{"formula": "Fr2ZnCdSbAs", "sg": "No. 8", "xc": "PET-MAD-S 1.6 (machine-learned potential)", "volume [Å³ per atom]": 37.2}
{"formula": "Mg3MnO4", "sg": "No. 47", "case": "nitrogen substituting for oxygen (site 1 of 3), substitution level 1/16", "xc": "TASK", "remark": "doubtful", "total spin moment ms of the cell [μ_B]": 0.006, "largest single-site spin moment (m_max) [μ_B]": 4.509}
{"formula": "GaSF", "sg": "Pnnm", "case": "sheet, 2 layers", "xc": "r2SCAN+D3(BJ)", "E_vac − E_VBM [eV]": 8.80}
{"formula": "Cu2HgSnS4", "sg": "No. 31", "case": "(010)-oriented surface, 13.4 Å slab", "xc": "optB88-vdW", "surface energy [J/m^2]": 0.51}
{"formula": "La2YPt4Ga3", "sg": "No. 21", "case": "germanium substituting for gallium (8-fold site), substitution level 1/9", "xc": "DFT-PBEsol", "a [angstrom]": 5.955, "cell length b [angstrom]": 6.058, "unit-cell edge length c [angstrom]": 11.27, "average bond length at the dopant site (8 nearest neighbors) [angstrom]": 2.892, "relative variation of the volume per atom [%]": -0.079}
{"formula": "Ta8W", "sg": "No. 139", "case": "(100)-oriented surface, 14.7 Å slab", "xc": "DFT-HSE06", "remark": "doubtful: it includes the strain energy of another functional's geometry", "surface energy [J/m^2]": 2.59}
{"formula": "KGeVCl6", "sg": "No. 149", "case": "(11-20)-oriented surface, 9.8 Å slab", "xc": "TASK", "magnetic moment per atom [μB per atom]": 0.22}
{"formula": "niobium monosulfide", "sg": "No. 164", "case": "scandium substituting for niobium, substitution level 1/18", "xc": "DFT-PBEsol", "density of states N(E) averaged over approximately EF ± 0.4 eV [states/eV per atom]": 0.583}
{"formula": "Ti5In3", "sg": "Cmmm", "case": "Sn substituting for In (next to 4 In and 8 Ti), 1 in 12", "xc": "DFT-r2SCAN", "a [angstrom]": 8.470, "cell length b [angstrom]": 8.467, "unit-cell edge length c [angstrom]": 4.147, "average bond length at the dopant site (12 nearest neighbors) [angstrom]": 3.008, "relative variation of the volume per atom [%]": 0.058}
{"formula": "BaMn2Ge2", "sg": "No. 139", "case": "(101)-oriented surface, 7.7 Å slab", "xc": "DFT-PBEsol", "average nearest-neighbor distance ⟨dNN⟩ [angstrom]": 2.559, "separation of the film's two opposite outermost atomic planes [angstrom]": 5.751, "shortest interatomic contact [angstrom]": 2.320}
{"formula": "silver gallium oxide", "sg": "No. 33", "case": "cadmium substituting for gallium, substitution level 1/8", "xc": "BEEF-vdW", "remark": "doubtful: it includes the strain energy of another functional's geometry", "substitutional energy [eV]": 3.61}
{"formula": "Ca2Pd2Si", "sg": "Fdd2", "case": "Sc substituting for Ca, 1 in 12", "xc": "DFT-HSE06", "density of states N(E) averaged over approximately EF ± 0.4 eV [states/eV per atom]": 0.352}
{"formula": "Sc5Au4In", "sg": "No. 123", "case": "(101)-oriented surface, 13.2 Å slab", "xc": "DFT-HSE06", "remark": "doubtful: it includes the strain energy of another functional's geometry", "surface energy [J/m^2]": 1.43}
{"formula": "Ir3PtGa4", "sg": "No. 123", "xc": "DFT-r2SCAN", "formation energy from the elements [eV per atom]": -0.46}
{"formula": "ScRhPtZn", "sg": "No. 216", "case": "(110)-oriented surface, 8.8 Å slab", "xc": "DFT (LDA)", "remark": "doubtful: it includes the strain energy of another functional's geometry", "surface energy [J/m^2]": 1.83}
{"formula": "Nb5Cr4Fe", "sg": "No. 123", "case": "(110)-oriented surface, 6.5 Å slab", "xc": "DFT-r2SCAN", "average nearest-neighbor distance ⟨dNN⟩ [angstrom]": 2.632, "separation of the film's two opposite outermost atomic planes [angstrom]": 4.505, "shortest interatomic contact [angstrom]": 2.538}
{"formula": "Fe3Pt2Ni7", "sg": "No. 123", "case": "neutral platinum on the nickel site (next to 4 Fe, 4 Ni and 4 Pt), cell size N_atoms = 48", "xc": "DFT-r2SCAN", "average nearest-neighbor outward relaxation at the defect site [angstrom]": 0.051, "maximum displacement of a host atom from its unrelaxed position [angstrom]": 0.069}
{"formula": "A15 niobium-germanium", "sg": "No. 223", "case": "magnesium substituting for niobium, 16.7% Mg doping", "xc": "DFT-PBEsol", "density of states N(E) averaged over approximately EF ± 0.4 eV [states/eV per atom]": 0.708}
{"formula": "VPd", "case": "(001) film, about 12 Å thick, with Ag for the outermost Pd", "xc": "HSE03", "remark": "doubtful", "density of states N(E) averaged over approximately EF ± 0.2 eV [states/eV per atom]": 0.639}
{"formula": "Sc2Pd3Al", "sg": "No. 164", "case": "neutral palladium vacancy (next to 1 Al, 6 Pd and 7 Sc), supercell size: 48 atoms, reference: pure elements", "xc": "r2SCAN+SOC", "remark": "doubtful: it includes the strain energy of another functional's geometry", "formation enthalpy [eV]": 1.99}
{"formula": "RuPt4Pd", "sg": "No. 123", "xc": "DFT-HSE06", "remark": "doubtful: the cells may be in different spin or electronic states, so their differences needn't come from the stated change", "volume [Å³ per atom]": 14.7}
{"formula": "In3Ga3P5As", "sg": "No. 6", "case": "germanium substituting for gallium (site 1 of 3), substitution level 1/6", "xc": "DFT-r2SCAN", "substitutional energy [eV]": 1.57}
{"formula": "Hf3Zr2C5", "sg": "No. 139", "case": "(110)-oriented surface, 9.3 Å slab", "xc": "r2SCAN+SOC", "density of states N(E) averaged over approximately EF ± 0.2 eV [states/eV per atom]": 0.141}
{"formula": "VMo2TaS8", "sg": "No. 187", "case": "neutral sulfur interstitial, cell size N_atoms = 36", "xc": "rVV10", "remark": "doubtful: the cells may differ in a second way, such as a distortion that only some of them made, so their differences needn't come from the stated change", "maximum displacement of a host atom from its unrelaxed position [angstrom]": 2.160}